Computed values

NiSi2, open step along [11-2] on the (111) surface, fluorite structure, unreconstructed, terrace ending in a whole Si-Ni-Si layer, one layer high, from the vicinal (597) surface with terraces 13.3 Å wide, lowest-energy edge termination in PBEsol at midway chemical potentials, whose least coordinated atom is Si with 5 neighbours, stoichiometric
functional: LDA on rescaled PBEsol geometries
remark: such dipoles came out smaller than the few measured ones
step dipole moment per repeat unit (positive when it reduces the work function): -0.514 D